Simulation summary

Compound & Symmetry & Case & Theory & Remark & Result \\
\hline
AgBiOTe & #129 & - & r2SCAN & - & square root of the per-axis mean-square displacement (MSD) of Ag at 298 K 0.131 angstrom; square root of the per-axis mean-square displacement (MSD) of Bi at 298 K 0.138 angstrom; square root of the per-axis mean-square displacement (MSD) of O at 298 K 0.098 angstrom; square root of the per-axis mean-square displacement (MSD) of Te at 298 K 0.105 angstrom \\
As₄BeCdGe₂ & #82 & - & r2SCAN & - & dimensionless Fröhlich coupling strength for electrons 0.088; conduction-band polaron binding energy 2.8 meV; electron effective mass including polaronic renormalisation 0.22 m_0; Fröhlich polaron coupling constant for holes 0.101; E_b (hole polaron) 3.2 meV; hole polaron effective mass 0.27 m_0 \\
chalcopyrite CuGaSe₂ & - & - & r2SCAN & - & square root of the per-axis mean-square displacement (MSD) of Cu at 298 K 0.125 angstrom; square root of the per-axis mean-square displacement (MSD) of Ga at 298 K 0.098 angstrom; square root of the per-axis mean-square displacement (MSD) of Se at 298 K 0.094 angstrom \\
BaBi₂Sr₂ & #164 & - & r2SCAN+rVV10 & - & lattice vibrational free energy at 50 K 13 meV per atom; lattice vibrational free energy at 100 K 3 meV per atom; lattice vibrational free energy at 200 K -33 meV per atom; lattice vibrational free energy at 298 K -81 meV per atom; lattice vibrational free energy at 600 K -272 meV per atom; lattice vibrational free energy at 1000 K -585 meV per atom \\
AsBeGeP & #24 & - & r2SCAN & - & Fröhlich polaron coupling constant for holes 0.104; E_b (hole polaron) 4.5 meV; mean longitudinal optical phonon energy 43 meV \\
Cu₂HgSe₂SiTe₂ & #5 & - & r2SCAN+rVV10 & - & mean phonon frequency 147 cm^-1; Debye temperature from the mean phonon frequency 283 K; widest gap in the phonon density of states 140 cm^-1; E_ZPE 27.4 meV per atom; specific heat at constant volume at 298 K 0.245 J/(g K) \\
Pd₅Ti₃ & #123 & - & r2SCAN & has imaginary modes; without LO-TO splitting & highest-frequency Γ mode without LO–TO splitting 263 cm^-1 \\
Ag₂CdGeSe₂Te₂ & #5 & - & r2SCAN+rVV10 and r2SCAN & - & average electronic permittivity ε_el 10.40 \\
ordered Rb₀.₅Na₃.₅CoO₃ & #12 & - & r2SCAN+U & - & square root of the per-axis mean-square displacement (MSD) of Rb at 298 K 0.176 angstrom; square root of the per-axis mean-square displacement (MSD) of Na at 298 K 0.124 angstrom; square root of the per-axis mean-square displacement (MSD) of Co at 298 K 0.099 angstrom; square root of the per-axis mean-square displacement (MSD) of O at 298 K 0.114 angstrom \\
C15 Ni₂Pr & - & - & r2SCAN & - & frequency of the most intense Raman mode 142 cm^-1 \\
BeCdSe₂ & #26 & 300 K & r2SCAN & - & frequency ω at which the normalized cumulative κ_L reaches 50% 35 cm^-1; frequency ω at which the normalized cumulative κ_L reaches 90% 108 cm^-1 \\
CuSe2Cl & P21/c & holes & r2SCAN with spin–orbit coupling & The undoped crystal's own electrons and holes change the coefficient by 10 μV/K or more up to 10¹⁸ per cm³ at 600 K and up to 10¹⁹ at 900 K, and the second set's often at heavier doping and lower temperature too. Those values, of which some even have their sign reversed, hang on the gap, and on giving electrons and holes the same relaxation time. r2SCAN usually makes a gap too narrow. HSE06 gives these bands a gap of 1.52 eV & absolute Seebeck coefficient S(T = 900 K) at doping level N = 1e+18 cm⁻³ -165 μV K⁻¹; absolute Seebeck coefficient S(T = 900 K) at doping level N = 1e+19 cm⁻³ 168 μV K⁻¹; absolute Seebeck coefficient S(T = 900 K) at doping level N = 1e+20 cm⁻³ 379 μV K⁻¹; absolute Seebeck coefficient S(T = 900 K) at doping level N = 1e+21 cm⁻³ 198 μV K⁻¹ \\
AlAs₃In₂ & #119 & 600 K & r2SCAN+rVV10 & - & third- to second-order force ratio F_3/F_2 in percent at classical thermal displacements 24; Γ_4ph as a percentage of Γ_total for heat-carrying phonons 24; coherences' conductivity κ_C as a percentage of total lattice thermal conductivity 2 \\
antifluorite Mg₂Pb & - & free holes & r2SCAN with spin–orbit coupling & The undoped crystal's own electrons and holes change the coefficient by 10 μV/K or more up to 10²⁰ per cm³ at 300 K, up to 10²⁰ at 600 K and up to 10²⁰ at 900 K, and the second set's often at heavier doping and lower temperature too. Those values, of which some even have their sign reversed, hang on the overlap, and on giving electrons and holes the same relaxation time. r2SCAN can close a real gap. HSE06 gives these bands no gap & absolute Seebeck coefficient S(T = 300 K) at doping level N = 1e+18 cm⁻³ -61 μV K⁻¹; absolute Seebeck coefficient S(T = 300 K) at doping level N = 1e+19 cm⁻³ -58 μV K⁻¹; absolute Seebeck coefficient S(T = 300 K) at doping level N = 1e+20 cm⁻³ -2 μV K⁻¹; absolute Seebeck coefficient S(T = 300 K) at doping level N = 1e+21 cm⁻³ 20 μV K⁻¹ \\
Eu₂GeSe₄ & #4 & - & PBEsol+U & - & frequency of the highest polar LO mode 297 cm^-1 \\
Li₂MgSi & #215 & - & HSE06 with spin–orbit coupling & - & 300 K intrinsic carrier concentration 3.4e+15 cm⁻³; 600 K intrinsic carrier concentration 1.1e+18 cm⁻³; 900 K intrinsic carrier concentration 9.5e+18 cm⁻³ \\
AlF₅Mn & #63 & - & HSE06 & - & ion-clamped dielectric constant 2.03; refr. index 1.43; optical birefringence 0.017; normal-incidence reflectance below the band gap 0.031; electronic polarizability 5.17 Å³ per formula unit \\
ordered Ba₀.₂₅Sr₀.₇₅TiO₃ & #123 & free holes & r2SCAN with spin–orbit coupling & - & absolute Seebeck coefficient S(T = 300 K) at doping level N = 1e+18 cm⁻³ 716 μV K⁻¹; absolute Seebeck coefficient S(T = 300 K) at doping level N = 1e+19 cm⁻³ 518 μV K⁻¹; absolute Seebeck coefficient S(T = 300 K) at doping level N = 1e+20 cm⁻³ 323 μV K⁻¹; absolute Seebeck coefficient S(T = 300 K) at doping level N = 1e+21 cm⁻³ 145 μV K⁻¹ \\
Bi₂Li₃Sm & #164 & - & r2SCAN with spin–orbit coupling & The undoped crystal's own electrons and holes change the coefficient by 10 μV/K or more up to 10²⁰ per cm³ at 300 K, up to 10²⁰ at 600 K and up to 10²⁰ at 900 K, and the second set's often at heavier doping and lower temperature too. Those values, of which some even have their sign reversed, hang on the overlap, and on giving electrons and holes the same relaxation time. r2SCAN can close a real gap. In the DFT code and without spin-orbit coupling, HSE06 gives these bands no gap & intrinsic S at T = 300 K (DOS scattering model) 23 μV K⁻¹; intrinsic S at T = 600 K (DOS scattering model) 49 μV K⁻¹; intrinsic S at T = 900 K (DOS scattering model) 56 μV K⁻¹ \\
NaMg(SO₄)F·2H₂O & #11 & free holes & r2SCAN with spin–orbit coupling & The holes are so heavy that they may hop rather than move in bands, which the calculation assumes & absolute Seebeck coefficient S(T = 900 K) at doping level N = 1e+18 cm⁻³ 830 μV K⁻¹; absolute Seebeck coefficient S(T = 900 K) at doping level N = 1e+19 cm⁻³ 631 μV K⁻¹; absolute Seebeck coefficient S(T = 900 K) at doping level N = 1e+20 cm⁻³ 432 μV K⁻¹; absolute Seebeck coefficient S(T = 900 K) at doping level N = 1e+21 cm⁻³ 233 μV K⁻¹ \\
NbO₈ScSi₂ & #119 & 300 K & r2SCAN & - & frequency at 50% cumulative lattice thermal conductivity for 100 nm grains 141 cm^-1; frequency at 90% cumulative lattice thermal conductivity for 100 nm grains 341 cm^-1 \\
ordered In₀.₇₅Ga₀.₂₅P & #215 & free holes & HSE06 with spin–orbit coupling & - & maximum PF/τ at 300 K with a Seebeck coefficient of at least 100 μV/K in magnitude 14 ×10¹⁰ W/(m K² s) \\
Ca6GeO8 & Fm-3m & - & r2SCAN & without LO-TO splitting & highest-frequency Γ mode without LO–TO splitting 535 cm^-1 \\
Mn₃O₁₀Sr₄ & #64 & - & r2SCAN+U and HSE06 & - & ion-clamped dielectric constant 4.54; ε_0 − ε_∞ 15.8; refr. index 2.13; optical birefringence 0.146; normal-incidence reflectance below the band gap 0.130; electronic polarizability 27.6 Å³ per formula unit \\
Bi14Mo5O36 & C2 & - & r2SCAN & - & stiffness matrix element C11 132 GPa; stiffness matrix element C12 38.1 GPa; stiffness matrix element C13 56.4 GPa; stiffness matrix element C22 121 GPa; stiffness matrix element C23 54.0 GPa; stiffness matrix element C33 117 GPa \\
Se₃Sn & #11 & free holes & HSE06 with spin–orbit coupling & - & absolute Seebeck coefficient S(T = 900 K) at doping level N = 1e+18 cm⁻³ 21 μV K⁻¹; absolute Seebeck coefficient S(T = 900 K) at doping level N = 1e+19 cm⁻³ 22 μV K⁻¹; absolute Seebeck coefficient S(T = 900 K) at doping level N = 1e+20 cm⁻³ 28 μV K⁻¹; absolute Seebeck coefficient S(T = 900 K) at doping level N = 1e+21 cm⁻³ 37 μV K⁻¹ \\
delafossite-type CuN₂Nb & - & - & r2SCAN with spin–orbit coupling & The undoped crystal's own electrons and holes change the coefficient by 10 μV/K or more up to 10¹⁸ per cm³ at 600 K and up to 10¹⁹ at 900 K, and the second set's often at heavier doping and lower temperature too. Those values hang on the gap, and on giving electrons and holes the same relaxation time. r2SCAN usually makes a gap too narrow. HSE06 gives these bands a gap of 1.12 eV & intrinsic S at T = 300 K (DOS scattering model) 511 μV K⁻¹; intrinsic S at T = 600 K (DOS scattering model) 256 μV K⁻¹; intrinsic S at T = 900 K (DOS scattering model) 151 μV K⁻¹ \\
Ba₄InO₈Sb & #65 & free holes & r2SCAN with spin–orbit coupling & - & maximum power factor divided by relaxation time at 300 K 18 ×10¹⁰ W/(m K² s); maximum power factor divided by relaxation time at 600 K 24 ×10¹⁰ W/(m K² s); maximum power factor divided by relaxation time at 900 K 27 ×10¹⁰ W/(m K² s) \\
Ca₂FN & #227 & free holes & r2SCAN with spin–orbit coupling & The holes are so heavy that they may hop rather than move in bands, which the calculation assumes & absolute Seebeck coefficient S(T = 300 K) at doping level N = 1e+18 cm⁻³ 858 μV K⁻¹; absolute Seebeck coefficient S(T = 300 K) at doping level N = 1e+19 cm⁻³ 660 μV K⁻¹; absolute Seebeck coefficient S(T = 300 K) at doping level N = 1e+20 cm⁻³ 461 μV K⁻¹; absolute Seebeck coefficient S(T = 300 K) at doping level N = 1e+21 cm⁻³ 264 μV K⁻¹ \\
CaFe2O4 & Cmcm & at 300 K & r2SCAN+U & - & phonon thermal conductivity 6.4 W m⁻¹ K⁻¹; isotopically pure lattice thermal conductivity 6.4 W m⁻¹ K⁻¹; lattice thermal conductivity of a polycrystal with 100 nm grains 4.7 W m⁻¹ K⁻¹; thermal diffusivity α (lattice only) 2.1 mm²/s; isochoric heat capacity Cv 3.07 MJ/(m³ K); heat-capacity-weighted anharmonic linewidth-to-frequency ratio in percent 3.2 \\
BGeLiO₄ & #82 & 300 K & r2SCAN & - & Λ_median of heat-carrying phonons 72 nm; v_median of heat-carrying phonons 3.8 km s⁻¹; median relaxation time τ of the heat carriers 17 ps \\
O₈PbZr₃ & #121 & free holes & HSE06 with spin–orbit coupling & - & absolute Seebeck coefficient S(T = 300 K) at doping level N = 1e+18 cm⁻³ 646 μV K⁻¹; absolute Seebeck coefficient S(T = 300 K) at doping level N = 1e+19 cm⁻³ 449 μV K⁻¹; absolute Seebeck coefficient S(T = 300 K) at doping level N = 1e+20 cm⁻³ 257 μV K⁻¹; absolute Seebeck coefficient S(T = 300 K) at doping level N = 1e+21 cm⁻³ 117 μV K⁻¹ \\